When Zr2GeC MAX phase (P6_3/mmc) is calculated with PET-OMat-S (machine-learned potential), the enthalpy of formation is -0.9 eV atom⁻¹.
When Zr2VW3 (P4/mmm) is calculated with MACE-MPA-0 (machine-learned potential), the enthalpy of formation is 0.2 eV atom⁻¹.
We ran PET-OMat-S+D3(BJ) (machine-learned potential) on monoclinic B2Al3AsSb4 (Cm) and found that its enthalpy of formation is 0.2 eV atom⁻¹.
When monoclinic Cu6Si2O7 (C2/m) is calculated with DFT-PBEsol, the enthalpy of formation is -1.2 eV atom⁻¹.
We ran PET-MAD-S 1.6 (machine-learned potential) on rhombohedral In3Al2N2P3 (R3m) and found that its enthalpy of formation is -0.4 eV atom⁻¹.
When Ta2RuAl3 (P63/mmc) is calculated with mBEEF, the enthalpy of formation is -0.5 eV atom⁻¹.
When rhombohedral In2Ga5PBi6 (R3m) is calculated with DFT-PBEsol, the enthalpy of formation is 0.1 eV atom⁻¹.
We ran SCAN on tetragonal Ta6ON5 (I4/mmm) (remark: doubtful: it includes the strain energy of another functional's geometry) and found that its enthalpy of formation is -1.1 eV atom⁻¹.
We ran DFT-r2SCAN on orthorhombic barium gallate (Pnma) and found that its enthalpy of formation is -2.3 eV atom⁻¹.
We ran TM on tetragonal TaMnCoRh (I-4m2) (remark: doubtful: it includes the strain energy of another functional's geometry) and found that its enthalpy of formation is -0.2 eV atom⁻¹.
We ran DFT-PBEsol on tetragonal BaPbRuGe2 (I4mm) and found that its enthalpy of formation is -0.3 eV atom⁻¹.
When orthorhombic cadmium manganite (Imma) is calculated with DFT-HSE06, the enthalpy of formation is -1.5 eV atom⁻¹.
We ran DFT-PBEsol on WGa2OF5 (I4mm) and found that its enthalpy of formation is -1.9 eV atom⁻¹.
When tetragonal Ta2MnNi (P4/mmm) is calculated with SOGGA, the enthalpy of formation is -0.2 eV atom⁻¹.
We ran DFT-r2SCAN on cubic TiNiAgAl (F-43m) and found that its enthalpy of formation is -0.2 eV atom⁻¹.
We ran TM on orthorhombic MgSc3O (Cmcm) (remark: doubtful: it includes the strain energy of another functional's geometry) and found that its enthalpy of formation is -1.2 eV atom⁻¹.